Calculated properties

| Formula | Symmetry | Functional | Result |
|---|---|---|---|
| KSr2PuCl8 | P2/m | r²SCAN+rVV10 | minimum Pu–Cl interatomic distance 2.72 Å; minimum Sr–Cl interatomic distance 2.83 Å; minimum K–Cl interatomic distance 2.96 Å |
| BaMoO4Cl | C2/m | r²SCAN+rVV10 | minimum Mo–O interatomic distance 1.75 Å; smallest chlorine–chlorine separation d_min 2.01 Å; minimum Ba–O interatomic distance 2.70 Å |
| K2LiPSe4 | Fddd | r²SCAN+rVV10 | minimum P–Se interatomic distance 2.21 Å; minimum Li–Se interatomic distance 2.50 Å; minimum K–Se interatomic distance 3.37 Å |
| CsRb5H6 | C2/m | r²SCAN+rVV10 | minimum Rb–H interatomic distance 2.91 Å; minimum Cs–H interatomic distance 3.09 Å |
| TiRhIrPt | No. 47 | r2SCAN | minimum Rh–Pt interatomic distance 2.71 Å; minimum Ti–Ir interatomic distance 2.71 Å |
| AlPSe3 | No. 12 | r²SCAN+rVV10 | minimum P–Se interatomic distance 2.31 Å; minimum Al–Se interatomic distance 2.43 Å |
| Sr4Rh3Zn | No. 25 | r2SCAN | smallest rhodium–rhodium separation d_min 2.43 Å; minimum Rh–Zn interatomic distance 2.47 Å; minimum Sr–Rh interatomic distance 3.00 Å; minimum Sr–Zn interatomic distance 3.18 Å |
| Sr2PuRuO6 | No. 14 | r²SCAN+U | minimum Ru–O interatomic distance 1.97 Å; minimum Pu–O interatomic distance 2.18 Å; minimum Sr–O interatomic distance 2.53 Å |
| MgFe3(P2O7)2 | No. 14 | r²SCAN+U | minimum P–O interatomic distance 1.50 Å; minimum Fe–O interatomic distance 2.01 Å; minimum Mg–O interatomic distance 2.17 Å |
| La3Zn8In3 | Immm | r2SCAN | smallest zinc–zinc separation d_min 2.52 Å; minimum Zn–In interatomic distance 2.68 Å; smallest indium–indium separation d_min 3.12 Å; minimum La–Zn interatomic distance 3.20 Å |
| Pd5CuAg4 | P4/mmm | r2SCAN | minimum Pd–Cu interatomic distance 2.60 Å; smallest silver–silver separation d_min 2.82 Å; smallest palladium–palladium separation d_min 2.82 Å |
| ClO2F | Cc | r²SCAN+rVV10 | minimum Cl–O interatomic distance 1.43 Å; minimum Cl–F interatomic distance 1.75 Å |
| MgMn2Au9 | P4/mmm | r2SCAN | smallest gold–gold separation d_min 2.89 Å; minimum Mn–Au interatomic distance 2.89 Å; minimum Mg–Au interatomic distance 2.90 Å |
| Li2Nb4O11 | C2/c | r2SCAN | minimum Nb–O interatomic distance 1.91 Å; minimum Li–O interatomic distance 1.97 Å |
| CrMnRu | No. 74 | r2SCAN | minimum Cr–Mn interatomic distance 2.34 Å; minimum Mn–Ru interatomic distance 2.71 Å |
| Zr3Pd3Zn2Al | Amm2 | r2SCAN | minimum Pd–Al interatomic distance 2.52 Å; minimum Pd–Zn interatomic distance 2.61 Å; minimum Zr–Pd interatomic distance 2.80 Å |